{"compound": "AlBP₂", "space_group": "P6̄m2", "method": "r2SCAN+rVV10", "volume [Å³ per atom]": 21.0}
{"compound": "Ge2SSe", "space_group": "Pmn21", "system": "+1.6% biaxial strain in the (010) plane, other dimensions held", "method": "LDA", "hole mass (harmonic mean over directions) [m_e]": 0.392}
{"compound": "WTiSe₂Te₂", "space_group": "P6̄m2", "method": "rev-vdW-DF2", "volume [Å³ per atom]": 23.6}
{"compound": "bismoclite (BiOCl)", "system": "+4.5% strain applied along the [110] axis", "method": "revPBE+D3(BJ)", "remark": "without LO-TO splitting", "highest zone-center phonon frequency [cm⁻¹]": 477}